Calculated properties

* titanium iridium nickel silicide Ti3IrNi3Si5 (space group #160), ε_biax = +1% in the (0001) plane: PET-OMat-S (machine-learned potential) E(ε) − E(0) 1.790 meV per atom, mean biaxial stress (tension positive) 1.847 GPa
* rhombohedral cadmium metastannate, [11-20] axis strained uniaxially by +1%: PET-OMAD-S+D3(BJ) (machine-learned potential) E(ε) − E(0) 0.654 meV per atom, tension-positive uniaxial stress 1.663 GPa